Calculated properties

HSE06+SOC predicts that Al0.0625Ga0.9375As0.4375Sb0.5625/In0.4375Al0.5625As0.875Sb0.125 on InP(001) has a barrier height for electrons going from Al$_{0.0625}$Ga$_{0.9375}$As$_{0.4375}$Sb$_{0.5625}$ to In$_{0.4375}$Al$_{0.5625}$As$_{0.875}$Sb$_{0.125}$ of 0.0114 eV, a barrier height for holes going from Al$_{0.0625}$Ga$_{0.9375}$As$_{0.4375}$Sb$_{0.5625}$ to In$_{0.4375}$Al$_{0.5625}$As$_{0.875}$Sb$_{0.125}$ of 0.539 eV, a computed bandgap of Al$_{0.0625}$Ga$_{0.9375}$As$_{0.4375}$Sb$_{0.5625}$ of 0.777 eV and a computed bandgap of In$_{0.4375}$Al$_{0.5625}$As$_{0.875}$Sb$_{0.125}$ of 1.33 eV.
HSE06+SOC gives In0.9375Ga0.0625As/In0.625Al0.3125Ga0.0625As on In0.75Al0.25As(001) a barrier height for electrons going from In$_{0.9375}$Ga$_{0.0625}$As to In$_{0.625}$Al$_{0.3125}$Ga$_{0.0625}$As of 0.408 eV, a barrier height for holes going from In$_{0.9375}$Ga$_{0.0625}$As to In$_{0.625}$Al$_{0.3125}$Ga$_{0.0625}$As of 0.183 eV, a computed bandgap of In$_{0.9375}$Ga$_{0.0625}$As of 0.333 eV and a computed bandgap of In$_{0.625}$Al$_{0.3125}$Ga$_{0.0625}$As of 0.924 eV.
HSE06+SOC predicts that the InAs/In$_{0.3125}$Al$_{0.6875}$P$_{0.3125}$Sb$_{0.6875}$ heterojunction, (001) orientation, at the in-plane lattice constant of InP has a barrier height for electrons going from InAs to In$_{0.3125}$Al$_{0.6875}$P$_{0.3125}$Sb$_{0.6875}$ of 1.10 eV, a barrier height for holes going from InAs to In$_{0.3125}$Al$_{0.6875}$P$_{0.3125}$Sb$_{0.6875}$ of -0.246 eV, a computed bandgap of InAs of 0.319 eV and a computed bandgap of In$_{0.3125}$Al$_{0.6875}$P$_{0.3125}$Sb$_{0.6875}$ of 1.17 eV.
HSE06+SOC gives Al0.25Ga0.75As/In0.1875Ga0.8125As0.75Sb0.25 on GaAs(001) a barrier height for electrons going from Al$_{0.25}$Ga$_{0.75}$As to In$_{0.1875}$Ga$_{0.8125}$As$_{0.75}$Sb$_{0.25}$ of -0.291 eV, a barrier height for holes going from Al$_{0.25}$Ga$_{0.75}$As to In$_{0.1875}$Ga$_{0.8125}$As$_{0.75}$Sb$_{0.25}$ of -0.607 eV, a computed bandgap of Al$_{0.25}$Ga$_{0.75}$As of 1.62 eV and a computed bandgap of In$_{0.1875}$Ga$_{0.8125}$As$_{0.75}$Sb$_{0.25}$ of 0.726 eV.
HSE06+SOC predicts that CdSe0.3125Te0.6875/In0.75Al0.25As0.75Sb0.25 on CdSe0.6875Te0.3125(110) (remark: this method failed a lab check: barrier for electrons) has a barrier height for electrons going from CdSe$_{0.3125}$Te$_{0.6875}$ to In$_{0.75}$Al$_{0.25}$As$_{0.75}$Sb$_{0.25}$ of -0.546 eV.
HSE06+SOC predicts that the In$_{0.3125}$Ga$_{0.6875}$As$_{0.6875}$P$_{0.3125}$/AlP$_{0.1875}$As$_{0.8125}$ heterojunction, (001) orientation, at the in-plane lattice constant of GaAs has a barrier height for electrons going from In0.3125Ga0.6875As0.6875P0.3125 to AlP0.1875As0.8125 of 0.115 eV, a barrier height for holes going from In0.3125Ga0.6875As0.6875P0.3125 to AlP0.1875As0.8125 of 0.600 eV, a computed bandgap of In$_{0.3125}$Ga$_{0.6875}$As$_{0.6875}$P$_{0.3125}$ of 1.24 eV and a computed bandgap of AlP0.1875As0.8125 of 1.96 eV.
HSE06+SOC predicts that In0.5625Ga0.4375As/In0.125Al0.75Ga0.125As0.6875Sb0.3125 on InP(001) has a barrier height for electrons going from In$_{0.5625}$Ga$_{0.4375}$As to In$_{0.125}$Al$_{0.75}$Ga$_{0.125}$As$_{0.6875}$Sb$_{0.3125}$ of 0.948 eV, a barrier height for holes going from In$_{0.5625}$Ga$_{0.4375}$As to In$_{0.125}$Al$_{0.75}$Ga$_{0.125}$As$_{0.6875}$Sb$_{0.3125}$ of 0.0620 eV, a computed bandgap of In$_{0.5625}$Ga$_{0.4375}$As of 0.601 eV and a computed bandgap of In$_{0.125}$Al$_{0.75}$Ga$_{0.125}$As$_{0.6875}$Sb$_{0.3125}$ of 1.61 eV.
HSE06+SOC gives In0.5Al0.0625Ga0.4375As/AlAs0.5625Sb0.4375 on InP(001) a barrier height for electrons going from In$_{0.5}$Al$_{0.0625}$Ga$_{0.4375}$As to AlAs$_{0.5625}$Sb$_{0.4375}$ of 0.765 eV, a barrier height for holes going from In$_{0.5}$Al$_{0.0625}$Ga$_{0.4375}$As to AlAs$_{0.5625}$Sb$_{0.4375}$ of 0.0452 eV, a computed bandgap of In$_{0.5}$Al$_{0.0625}$Ga$_{0.4375}$As of 0.742 eV and a computed bandgap of AlAs$_{0.5625}$Sb$_{0.4375}$ of 1.55 eV.
HSE06+SOC predicts that the In$_{0.3125}$Ga$_{0.6875}$As$_{0.75}$Sb$_{0.25}$/Al$_{0.6875}$Ga$_{0.3125}$As$_{0.4375}$Sb$_{0.5625}$ heterojunction, (001) orientation, at the in-plane lattice constant of InP has a barrier height for electrons going from In$_{0.3125}$Ga$_{0.6875}$As$_{0.75}$Sb$_{0.25}$ to Al$_{0.6875}$Ga$_{0.3125}$As$_{0.4375}$Sb$_{0.5625}$ of 0.879 eV, a barrier height for holes going from In$_{0.3125}$Ga$_{0.6875}$As$_{0.75}$Sb$_{0.25}$ to Al$_{0.6875}$Ga$_{0.3125}$As$_{0.4375}$Sb$_{0.5625}$ of 0.109 eV, a computed bandgap of In$_{0.3125}$Ga$_{0.6875}$As$_{0.75}$Sb$_{0.25}$ of 0.495 eV and a computed bandgap of Al$_{0.6875}$Ga$_{0.3125}$As$_{0.4375}$Sb$_{0.5625}$ of 1.48 eV.
HSE06+SOC gives the Ge/Ge0.5625Si0.4375 heterojunction, (001) orientation, at the in-plane lattice constant of Ge0.5625Si0.4375 a barrier height for electrons going from Ge to Ge0.5625Si0.4375 of -0.186 eV, a barrier height for holes going from Ge to Ge0.5625Si0.4375 of 0.456 eV, a computed bandgap of Ge of 0.688 eV and a computed bandgap of Ge0.5625Si0.4375 of 0.958 eV.
HSE06+SOC predicts that In0.125Ga0.875N/Al0.6875Ga0.3125N on GaN(10−10) has a barrier height for electrons going from In$_{0.125}$Ga$_{0.875}$N to Al$_{0.6875}$Ga$_{0.3125}$N of 0.999 eV, a computed bandgap of In$_{0.125}$Ga$_{0.875}$N of 2.77 eV and a computed bandgap of Al$_{0.6875}$Ga$_{0.3125}$N of 4.28 eV.
HSE06+SOC predicts that the InAs/Al$_{0.375}$In$_{0.625}$As heterojunction, (001) orientation, at the in-plane lattice constant of In$_{0.75}$Al$_{0.25}$As has a barrier height for electrons going from InAs to Al0.375In0.625As of 0.497 eV, a barrier height for holes going from InAs to Al0.375In0.625As of 0.231 eV, a computed bandgap of InAs of 0.316 eV and a computed bandgap of Al0.375In0.625As of 1.04 eV.